{"formula": "SnGe2Si5", "sg": "P-42m", "xc": "GFN1-xTB (tight binding)", "volume per atom [Å³/atom]": 23.6}
{"formula": "Zn6TaV3O16", "sg": "Cm", "xc": "GGA-PBEsol", "static dielectric constant": 13.6}